Simulation summary

## Ir₁₂Ca₂Si₇ in #174
DFT (r2SCAN) results
optical dielectric constant (real part, 633 nm): 3.8
ε_2 at 633 nm: 21

## BiLaS in #129
r²SCAN+rVV10 results
optical dielectric constant (real part, 633 nm): 3.2
ε_2 at 633 nm: 5.3

## Ag₂AcGe₂ in #139
DFT (r2SCAN) results
optical dielectric constant (real part, 633 nm): 1.1
ε_2 at 633 nm: 12

## GaPdSc in #62
DFT (r2SCAN) results
optical dielectric constant (real part, 633 nm): -3.1
ε_2 at 633 nm: 14

## Ga₅IrNi₄ in #123
DFT (r2SCAN) results
optical dielectric constant (real part, 633 nm): -1.1
ε_2 at 633 nm: 11

## Ag₄ZrMg₃ in #123
DFT (r2SCAN) results
optical dielectric constant (real part, 633 nm): -5.6
ε_2 at 633 nm: 11

## SnNi₄Mg in #216
DFT (r2SCAN) results
optical dielectric constant (real part, 633 nm): -8.8
ε_2 at 633 nm: 14

## Ga₂Mg₅Ca in #71
DFT (r2SCAN) results
optical dielectric constant (real part, 633 nm): -12
ε_2 at 633 nm: 29

## Sr2YPt4Ge3 in P-4m2
DFT (r2SCAN) results
optical dielectric constant (real part, 633 nm): -1.8
ε_2 at 633 nm: 9.9

## CuHf₄Ge₄ in #12
DFT (r2SCAN) results
optical dielectric constant (real part, 633 nm): 5.1
ε_2 at 633 nm: 19

## Rh₃CaSi₇ in #167
DFT (r2SCAN) results
optical dielectric constant (real part, 633 nm): 8.6
ε_2 at 633 nm: 18

## YPd4As2 in Cmmm
DFT (r2SCAN) results
optical dielectric constant (real part, 633 nm): -1.4
ε_2 at 633 nm: 17